orthorhombic palladium monogermanide(010), 5.3 Å film; DFT-PBEsol; avg. NN distance r<sub>NN</sub> 2.458 angstrom; geometric slab thickness excluding atomic radii 3.352 angstrom; minimum atomic pair distance r<sub>min</sub> 2.455 angstrom